First-principles data

RPBE//r2SCAN+rVV10 run on alpha-cristobalite SiO2 (101) surface, single silanol coverage 4.9 /nm², reaction O-SiCl3* + H2O + H2O → O-SiCl2(OH)* + HCl + H2O (co-reactant's ligand exchange; following O-H* + SiCl4 → O-SiCl3* + HCl; the grafted Si is bonded to one O of the surface), 1.63 nm² simulation cell (remark: r2SCAN+rVV10 missed its lab check on barriers; a higher saddle may lie on the way) finished: activation energy from the adsorbed state = 0.84 eV, apparent activation energy (TS relative to the separated reactants) = 0.14 eV, reverse barrier from an intermediate = 0.72 eV, max(E_j − E_i) over all states i and later states j of the reaction path, including the desorbed state = 0.84 eV
r2SCAN+rVV10 run on otherwise chlorine-terminated Si(001) 2x1 surface, reaction SiCl2(g) → SiCl2* (addition to dangling bonds; the Si atom bridges the two sites) at the two atoms of one dimer (bare Si and bare Si), 2.36 nm² simulation cell (remark: this method missed its lab check on barriers; a barrierless path may exist; a lower path may exist; the saddle may be that of another motion) finished: activation energy from the adsorbed state = 0.18 eV, apparent activation energy (TS relative to the separated reactants) = -1.51 eV, reverse barrier = 1.12 eV